First-principles data

formula  symmetry  functional  maximum on-site magnetic moment [μ_B]  net magnetization [T]  energy by which FM order is favored over the best competing order [meV per magnetic atom]
FeF4  I4/m  r²SCAN+U  3.21  0.22  -1.8